Compound & Space group & Method & Result \\
\hline
Ba₁₂RhAu₆ & #148 & r2SCAN & electric field gradient Vzz at Au 13.7 ×10²¹ V/m²; EFG asymmetry (Au) 0.89; Au quadrupolar coupling constant CQ (absolute value) 181 MHz; position of the highest-frequency peak in the gold NQR spectrum 101 MHz \\
Li₂PaSnSe₄ & #10 & r2SCAN & electric field gradient Vzz at Sn 2.57 ×10²¹ V/m²; EFG asymmetry (Sn) 0.31 \\
SrPt₂Si & #180 & r2SCAN & electric field gradient Vzz at Pt 29.8 ×10²¹ V/m²; EFG asymmetry (Pt) 0.31 \\
LaAuAl₄ & #63 & r2SCAN & electric field gradient Vzz at Au 2.90 ×10²¹ V/m²; EFG asymmetry (Au) 0.27 \\
Y₂IrAl & #11 & r2SCAN & electric field gradient Vzz at Ir -34.0 ×10²¹ V/m²; EFG asymmetry (Ir) 0.40; Ir quadrupolar coupling constant CQ (absolute value) 671 MHz; position of the highest-frequency peak in the iridium NQR spectrum 344 MHz \\
LaPtAu & #44 & r2SCAN & electric field gradient Vzz at Pt -26.5 ×10²¹ V/m²; EFG asymmetry (Pt) 0.86; electric field gradient Vzz at Au 27.7 ×10²¹ V/m²; EFG asymmetry (Au) 0.88; Au quadrupolar coupling constant CQ (absolute value) 366 MHz; position of the highest-frequency peak in the gold NQR spectrum 205 MHz \\
Li₄RhOsO₆ & #5 & r2SCAN & electric field gradient Vzz at Rh -0.39 ×10²¹ V/m²; EFG asymmetry (Rh) 0.14; electric field gradient Vzz at Os -2.54 ×10²¹ V/m²; EFG asymmetry (Os) 0.14; Os quadrupolar coupling constant CQ (absolute value) 52.8 MHz; position of the highest-frequency peak in the osmium NQR spectrum 26.5 MHz \\
BaAu₄Ga₄ & #137 & r2SCAN & electric field gradient Vzz at Au -10.4 ×10²¹ V/m²; EFG asymmetry (Au) 0.20 \\
Ba₁₂Au₅In & #71 & r2SCAN & electric field gradient Vzz at In 6.30 ×10²¹ V/m²; EFG asymmetry (In) 0.18; In quadrupolar coupling constant CQ (absolute value) 118 MHz; position of the highest-frequency peak in the indium NQR spectrum 19.5 MHz \\
Rb3AuAt2 & Immm & r²SCAN+rVV10 & electric field gradient Vzz at Au 1.74 ×10²¹ V/m²; EFG asymmetry (Au) 0.16; Au quadrupolar coupling constant CQ (absolute value) 23.0 MHz; position of the highest-frequency peak in the gold NQR spectrum 11.5 MHz \\
BaMg2IrZn & P4/mmm & r2SCAN & electric field gradient Vzz at Ir -12.2 ×10²¹ V/m²; EFG asymmetry (Ir) 0.00; Ir quadrupolar coupling constant CQ (absolute value) 241 MHz; position of the highest-frequency peak in the iridium NQR spectrum 121 MHz \\
Ni₃PdN & #221 & r2SCAN & electric field gradient Vzz at Ni 2.76 ×10²¹ V/m²; Ni quadrupolar coupling constant CQ (absolute value) 10.8 MHz; position of the highest-frequency peak in the nickel NQR spectrum 5.41 MHz; electric field gradient Vzz at Pd 0.00 ×10²¹ V/m² \\
Sc3IrGa2 & P4/mmm & r2SCAN & electric field gradient Vzz at Ir -5.08 ×10²¹ V/m²; EFG asymmetry (Ir) 0.00; Ir quadrupolar coupling constant CQ (absolute value) 100 MHz; position of the highest-frequency peak in the iridium NQR spectrum 50.1 MHz \\
Sr2IrAgC & P4/mmm & r2SCAN & electric field gradient Vzz at Ir -89.8 ×10²¹ V/m²; EFG asymmetry (Ir) 0.00 \\
Ag₂HgGeTe₂S₂ & #42 & r²SCAN+rVV10 & electric field gradient Vzz at Hg -23.5 ×10²¹ V/m²; EFG asymmetry (Hg) 0.54; Hg quadrupolar coupling constant CQ (absolute value) 220 MHz; position of the highest-frequency peak in the mercury NQR spectrum 115 MHz \\
SrAuScTe3 & Pnma & r²SCAN+rVV10 & electric field gradient Vzz at Au -5.92 ×10²¹ V/m²; EFG asymmetry (Au) 0.00 \\
Rb₃Rh₂IrSe₆ & #12 & r2SCAN & electric field gradient Vzz at Ir 7.03 ×10²¹ V/m²; EFG asymmetry (Ir) 0.00; Ir quadrupolar coupling constant CQ (absolute value) 139 MHz; position of the highest-frequency peak in the iridium NQR spectrum 69.3 MHz \\
KOsTeO₆ & #149 & r2SCAN & electric field gradient Vzz at Os 8.85 ×10²¹ V/m²; EFG asymmetry (Os) 0.13 \\
CaLaC & #12 & r2SCAN & electric field gradient Vzz at Ca -0.28 ×10²¹ V/m²; EFG asymmetry (Ca) 0.04; Ca quadrupolar coupling constant CQ (absolute value) 0.280 MHz; position of the highest-frequency peak in the calcium NQR spectrum 0.060 MHz; electric field gradient Vzz at La -12.1 ×10²¹ V/m²; EFG asymmetry (La) 0.27 \\
La₂RuAu₃Al₄ & #115 & r2SCAN & electric field gradient Vzz at Ru -0.73 ×10²¹ V/m² \\
Y3IrB7 & Cmcm & r2SCAN & electric field gradient Vzz at Ir 2.91 ×10²¹ V/m²; EFG asymmetry (Ir) 0.80; Ir quadrupolar coupling constant CQ (absolute value) 57.4 MHz; position of the highest-frequency peak in the iridium NQR spectrum 31.6 MHz \\
CaIrZnGa & #12 & r2SCAN & electric field gradient Vzz at Ir -13.9 ×10²¹ V/m²; EFG asymmetry (Ir) 0.43 \\
Pd₆PtZn & #123 & r2SCAN & electric field gradient Vzz at Pt 3.40 ×10²¹ V/m²; EFG asymmetry (Pt) 0.00 \\
Rh₂AuGa & #123 & r2SCAN & electric field gradient Vzz at Au 2.50 ×10²¹ V/m²; EFG asymmetry (Au) 0.00; Au quadrupolar coupling constant CQ (absolute value) 33.0 MHz; position of the highest-frequency peak in the gold NQR spectrum 16.5 MHz \\